According to DFT (PBEsol), Cs2FeBrF6 [I4/mmm, No. 139] ((101)-layered antiferromagnetic order) has a net magnetization of 0.00 μ_B/atom.
According to DFT (PBEsol), Cu4NiSi2S7 [C2] (at 1.5 GPa) has a D(E) averaged from about 0.4 eV below to about 0.4 eV above EF of 0.451 states/eV per atom, a spin polarization near the Fermi level of -15.80 % and a maximum atom-resolved spin moment of 0.636 Bohr magnetons.
At the MACE-MPA-0 (machine-learned potential) level, RuW3Ni2Cu2Al8 [Fmmm, No. 69] shows a ΔEf of -0.24 eV per atom.
At the PBEsol+DMFT level, WVS4 [R3m] shows a maximum PM-phase persistent d-shell moment of 0.472 Bohr magnetons, a highest instantaneous on-site magnetic moment of the d electrons of 1.813 Bohr magnetons and a mass enhancement m*/m of 1.453.